{"formula": "glassy InGaZnO4", "case": "O atom (bonded to 2 In and 2 Zn; 3.11 Å from the defect) at an O vacancy holding one H (charge +1; as H on metal; the missing O was bonded to 3 In and 1 Zn; nearest metals In at 2.1 Å, In at 2.3 Å, In at 2.4 Å, Zn at 2.4 Å and Zn at 3.0 Å)", "xc": "r²SCAN", "remark": "not checked against measurements; a learned potential made the glass; without the cell's charged background, about 0.2 eV higher per unit of positive charge; with the core hole its sign may differ", "initial-state O 1s core-level shift (CLS) from the mean O binding energy in the defect-free film [eV]": 0.24, "initial-state O 1s core-level binding energy shift relative to the same atom in the defect-free structure [eV]": 0.32}